{"compound": "tetragonal Sc3MgRh2(001)", "space_group": "P4/mmm, #123", "system": "terminated by Sc over Rh and, on the other side, terminated by Mg over Sc", "method": "r²SCAN", "γ_avg [J m-2]": 0.99, "directionally averaged mean tensile surface stress f [N/m]": 1.0}
{"compound": "cubic Sr2TmReO6(331)", "space_group": "Fm-3m, #225", "system": "terminated by 2 O (out of SrO3) over Tm, SrO (out of SrO3) and Re and, on the other side, terminated by 2 O (out of SrO3) over SrO (out of SrO3) and Re", "method": "r²SCAN", "γ_avg [J m-2]": 1.48, "directionally averaged mean tensile surface stress f [N/m]": 1.0}
{"compound": "monoclinic SrCa(O2)2(20-1)", "space_group": "C2/m, #12", "system": "terminated by O over Sr and, on the other side, terminated by O over Ca", "method": "r²SCAN", "γ_avg [J m-2]": 0.68, "directionally averaged mean tensile surface stress f [N/m]": 0.8}
{"compound": "hexagonal LiErGe(11-21)", "space_group": "P-62m, #189", "system": "terminated by half a layer of Li over Ge and, on the other side, terminated by half a layer of Li over 2 Ge", "method": "r²SCAN", "γ_avg [J m-2]": 1.21, "directionally averaged mean tensile surface stress f [N/m]": 0.1}